formula  symmetry  system  method  remark  e²qQ/h of ²⁷Al [MHz]  local spin population from Voronoi analysis [electrons]
wurtzite AlN  P63mc  Ca on Al's site next to Ti on Al's site, charge -1, spin 1/2, about Cs symmetry, nucleus: Al with 4 N at 1.86 to 1.90 Å, 3.12 Å from the atom with the most spin, mean of 2 alike  r²SCAN on HSE06 geometries  -  -2.51  0.009
θ-aluminium oxide  -  Si atom occupying an Al lattice site ($\mathrm{Si_{Al}}$), charge 0, spin 1/2, on the Al site with 4 O at a mean 1.77 Å, about C1 symmetry, nucleus: Al with 6 O at 1.86 to 2.00 Å, 3.29 Å from the atom with the most spin  DD-PBE0 on HSE06 geometries  this charge is never the stable one  2.60  0.010